Simulation summary

* Nb5Ni4P4 [No. 87]: r2SCAN ΔEf -0.93 eV atom⁻¹
* B6MnO18Sr6Y [No. 2]: r2SCAN+U ΔEf -3.12 eV atom⁻¹
* RbB5O6(OH)4·2H2O [Aea2]: r2SCAN+rVV10 ΔEf -1.91 eV atom⁻¹
* Sr0.762Ba0.238TiO3 [No. 221], randomly mixed alloy: r2SCAN ΔEf -3.44 eV atom⁻¹
* Al4C1.875Si1.125 [No. 1], randomly mixed alloy: r2SCAN (remark: The cell didn't keep the structure that is given, since its atoms moved up to 1.7 Å from their sites and it was strained by 4%, so its values are those of a distorted form) ΔEf 0.08 eV atom⁻¹
* Nb0.733Ti0.267C [No. 225], randomly mixed alloy: r2SCAN ΔEf -0.75 eV atom⁻¹
* LaHBrF [R-3m]: r2SCAN+rVV10 ΔEf -2.54 eV atom⁻¹
* Sr3V0.75Ti1.25O7 [I4/mmm], random alloy: r2SCAN+U ΔEf -3.25 eV atom⁻¹
* Cl3I4Nb3Te [No. 156]: r2SCAN+rVV10 ΔEf -1.05 eV atom⁻¹
* (As0.75Ni0.25)2Se3 [No. 14], randomly mixed alloy: r2SCAN+rVV10 (remark: The cell didn't keep the structure that is given, since its atoms moved up to 0.9 Å from their sites, so its values are those of a distorted form) ΔEf -0.07 eV atom⁻¹
* CRhV2 [No. 194]: r2SCAN ΔEf -0.55 eV atom⁻¹
* BaRu1.5Cr0.5As2 [I4/mmm], random alloy: r2SCAN ΔEf -0.76 eV atom⁻¹
* (Ag0.2335Cu0.7665)2ZnSnS4 [No. 121], randomly mixed alloy: r2SCAN ΔEf -0.54 eV atom⁻¹
* Nb2AsS10 [P21212]: r2SCAN+rVV10 ΔEf -0.59 eV atom⁻¹
* MnAlGa (75% Ga) [No. 123], randomly mixed alloy: r2SCAN ΔEf -0.26 eV atom⁻¹
* Zr2InN0.5C0.5 [No. 194], randomly mixed alloy: r2SCAN ΔEf -1.04 eV atom⁻¹
* 1T-HfSe2 [No. 164]: r2SCAN+rVV10 ΔEf -1.54 eV atom⁻¹
* MnTaTe4 [No. 12]: r2SCAN+rVV10 ΔEf -0.38 eV atom⁻¹
* Cr0.25Zn0.75Pt3 [No. 221], randomly mixed alloy: r2SCAN ΔEf -0.37 eV atom⁻¹
* Nd2GeO5 [P21/c]: r2SCAN ΔEf -3.07 eV atom⁻¹
* Sc5Se6 [C2/m]: r2SCAN ΔEf -1.94 eV atom⁻¹
* Ba2Bi2O5 [No. 14]: r2SCAN ΔEf -2.09 eV atom⁻¹
* NaSbBr4 [C2/c]: r2SCAN+rVV10 ΔEf -1.02 eV atom⁻¹
* Ir0.492Rh0.508 [Fm-3m], random alloy: r2SCAN ΔEf -0.02 eV atom⁻¹
* (Y0.625Lu0.375)2O3 [No. 206], randomly mixed alloy: r2SCAN ΔEf -3.86 eV atom⁻¹
* O8V2Zn3 [No. 64]: r2SCAN ΔEf -2.15 eV atom⁻¹
* Ba4GeAs3P [No. 218], randomly mixed alloy: r2SCAN+rVV10 ΔEf -1.19 eV atom⁻¹
* W(Te0.3665Se0.6335)2 [No. 194], randomly mixed alloy: r2SCAN+rVV10 ΔEf -0.40 eV atom⁻¹
* Ba4HfO6 [R-3c]: r2SCAN ΔEf -3.12 eV atom⁻¹
* Ca0.892Mg0.108O [No. 225], randomly mixed alloy: r2SCAN ΔEf -3.15 eV atom⁻¹
* Ti2Al0.75In0.25C [No. 194], randomly mixed alloy: r2SCAN ΔEf -0.79 eV atom⁻¹
* Sr0.667Ca0.333Ta2O6 [No. 62], randomly mixed alloy: r2SCAN ΔEf -3.29 eV atom⁻¹